DD-RSH-CAM predicts that Pd on Ta's site in B-Ta2O5 (space group C2/c) has a distance from the Pd atom to its nearest neighbour, O (charge -5) of 2.05 Å and a displacement of the Pd atom from the lattice site (charge -5) of 1.14 Å.
r²SCAN gives interstitial palladium in hafnium zirconium oxide HfZrO₄ (space group P2₁, monoclinic) (alloy with an ordered atomic arrangement) a distance from the Pd atom to its nearest neighbour, O (charge +4) of 1.95 Å, a distance from the Pd atom to its nearest neighbour, O (charge +3) of 1.95 Å, a distance from the Pd atom to its nearest neighbour, O (charge +1) of 2.04 Å, a distance from the Pd atom to its nearest neighbour, O (charge 0) of 2.14 Å, a distance from the Pd atom to its nearest neighbour, O (charge -2) of 2.39 Å and a distance from the Pd atom to its nearest neighbour, Zr (charge -3) of 2.37 Å.